First-principles data

At the HSE level, AuO [C2/m] shows a computed energy band gap of 0.73 eV.
At the r²SCAN level, Ag3Zr2Sc3 [Immm] shows a DOS at EF of 0.96 per eV per atom.
According to r²SCAN, Ni6NbSc [Pmm2] has an elastic modulus c11 of 341 GPa, an elastic modulus c12 of 126 GPa, an elastic modulus c13 of 147 GPa, an elastic modulus c22 of 301 GPa, an elastic modulus c23 of 132 GPa and an elastic modulus c33 of 268 GPa.
At the r²SCAN level, LaScAs2 [R-3m] shows a ρ × λ (worst axis) of 113 ×10⁻¹⁶ Ω m².
According to r²SCAN, Zn3Pt12V [P4/mmm] has a net magnetization of 0.00 μB per atom.
At the r2SCAN+U level, ZnMn11O16 [C222] shows an electron m* (∥ c) of 0.90 m₀, a conduction-band effective mass along a of 1.1 m₀ and a b-axis electron effective mass of 5.4 m₀.
At the r²SCAN level, TaHf2C3 [Pnma] shows a computed energy band gap of 0.00 eV.
According to r²SCAN, Y2CeCaN4 [P2/m] has a computed minimum direct band gap of 0.84 eV.
According to HSE, NaAcTe2 [R-3m] has a computed energy band gap of 2.24 eV.
At the r²SCAN level, SnCa7Ge2N2 [Cmmm] shows a ρ × λ (worst axis) of 541 ×10⁻¹⁶ Ω m².
At the r²SCAN level, Sr2ZnO3 [Pnma] shows a dE_g/dP of 56.0 meV/GPa, a computed dE_g/d ln V of -5.38 eV, a computed derivative of the smallest direct gap with respect to ln V of -5.38 eV and a bulk modulus under hydrostatic loading of 96.1 GPa.
At the r²SCAN level, Zn8Pt2Pd [Immm] shows an ε2^inter(0.5 eV) of 77, an ε2^inter(0.75 eV) of 44, an ε2^inter(1 eV) of 33, an ε2^inter(1.25 eV) of 24, an ε2^inter(1.5 eV) of 28 and an ε2^inter(2 eV) of 14.
According to r2SCAN+rVV10, Sr3AsP [P21/c] has an elastic modulus c11 of 88.2 GPa, an elastic modulus c12 of 25.0 GPa, an elastic modulus c13 of 22.9 GPa, an elastic modulus c22 of 66.6 GPa, an elastic modulus c23 of 17.1 GPa and an elastic modulus c33 of 60.5 GPa.
At the r²SCAN level, BiSn3Pt4La2 [P-4m2] shows a La 5d PDOS at EF (states/eV/La atom) of 0.81, a La 4f PDOS at EF (states/eV/La atom) of 0.12, a Pt 5d PDOS at EF (states/eV/Pt atom) of 0.33, a Sn 5s PDOS at EF (states/eV/Sn atom) of 0.061, a Sn 5p PDOS at EF (states/eV/Sn atom) of 0.51 and a Bi 6s PDOS at EF (states/eV/Bi atom) of 0.12.
According to r2SCAN+U+rVV10, CrHP2O7·7H2O [P-1] has a net magnetization of 0.09 μB per atom.
At the r²SCAN level, Ge3As4 [P-43m] shows a shear modulus G of 35.6 GPa, an E of 88.0 GPa, a Poisson's coefficient ν of 0.23, a D_calc of 5.27 g/cm3, a bulk modulus under hydrostatic loading of 55.3 GPa and a universal anisotropy factor AU of 0.27.
At the r²SCAN level, Al16Pt7Hf6 [Fm-3m] shows an E_form of -0.95 eV/atom.
At the r²SCAN level, Be23Ti6 [Fm-3m] shows a CIE L* of 78, an a* coordinate in CIELAB color space of 1, a b* value of -2 and a C* value in CIELAB color space of 2.
According to r²SCAN, GaPtRhHf [I-4m2] has a reflectivity (450 nm) of 52 %, a reflectivity (550 nm) of 55 %, a reflectivity (633 nm) of 55 % and a reflectivity (650 nm) of 54 %.
According to r2SCAN+U, NpTlCs2Cl6 [Pmmn] has an average volume of cesium atoms by Bader partitioning of 41.0 Å3, an average volume of thallium atoms by Bader partitioning of 32.3 Å3, an average volume of neptunium atoms by Bader partitioning of 20.8 Å3 and an average volume of chlorine atoms by Bader partitioning of 36.1 Å3.
At the r²SCAN level, Mn5SrAs3 [Cmcm] shows a DOS at EF of 0.49 per eV per atom.
According to r²SCAN, AlZn2Au4Y [R-3m] has a reflectivity (450 nm) of 64 %, a reflectivity (550 nm) of 64 %, a reflectivity (633 nm) of 68 % and a reflectivity (650 nm) of 71 %.
According to r²SCAN, In3MgCa2 [Fmmm] has a NN Mg–In separation of 2.84 Å and a NN Ca–In separation of 3.42 Å.
At the r²SCAN level, ZnZr2Sb [P21/m] shows a ρ × λ (worst axis) of 35.1 ×10⁻¹⁶ Ω m².
At the r²SCAN level, Nb4TaZr [C2/m] shows a volume of 18.8 Å^3/atom.
At the r2SCAN+rVV10 level, Sb2Te2S [Pnma] shows a mean energy of the filled tellurium 5p states measured from the valence band edge of -2.36 eV, a number of 3p electrons per sulfur atom in filled states of 4.6 and a mean energy of the filled sulfur 3p states measured from the valence band edge of -3.05 eV.
According to r2SCAN shifted to the HSE06 gap, cubic YHO [F-43m] has a n∞ of 2.02, an ε_inf of 4.10, a refractive index n (λ = 589 nm) of 2.07, an Abbe coefficient of 31, a direct-transition absorption onset at α = 1 × 10⁴ cm⁻¹ of 5.46 eV and a computed E_onset − Eg of 0.49 eV.
According to r2SCAN+rVV10, CdIn2Te2Se2 [P1] has a NN In–Se separation of 2.61 Å, a NN Cd–Se separation of 2.66 Å and a NN In–Te separation of 2.79 Å.
According to r2SCAN shifted to the HSE06 gap, In2Sr3O5F2 [I4/mmm] has a direct-transition absorption onset at α = 1 × 10⁴ cm⁻¹ of 4.57 eV, a computed E_onset − Eg of 1.35 eV, a direct-transition absorption onset at α = 10 × 10⁴ cm⁻¹ of 5.02 eV, an α_direct at λ = 589 nm of 0.00 per μm and a theoretical maximum power conversion efficiency of a 0.5 μm thick solar cell from direct absorption of 0.0 %.
According to r²SCAN, AgSO4 [P-1] has an elastic modulus c44 of 35.0 GPa, an elastic modulus c55 of 25.1 GPa, an elastic modulus c66 of 18.7 GPa, an elastic modulus c14 of -16.9 GPa, an elastic modulus c15 of -2.9 GPa and an elastic modulus c16 of 10.4 GPa.
According to r2SCAN+rVV10, GdAuSnTe3 [Cmcm] has an E_form of -0.74 eV/atom.
According to r2SCAN shifted to the HSE06 gap, La3O4Br [Cmcm] has a n∞ of 1.93, an ε_inf of 3.74, a refractive index n (λ = 589 nm) of 1.97, a double refraction at long wavelengths of 0.004, an optical birefringence at 589 nm of 0.005 and an Abbe coefficient of 37.